Crystal & System & Theory & Remark & E$_a$ [eV] & ΔE‡_rev (adsorbed products) [eV] \\
\hline
amorphous SiO$_2$ with 4.1 OH/nm² & reaction O-H* + O-TiBr3* → (O)2TiBr2* + HBr (later ligand exchange; following O-H* + TiBr4 → O-TiBr3* + HBr; the grafted Ti is bonded to one O and one OH of the surface), surface supercell of 1.45 nm² & rev-vdW-DF2//r2SCAN+rVV10 & r2SCAN+rVV10 missed its lab check on barriers; one patch of a glass that a learned potential made & 0.58 & 0.46 \\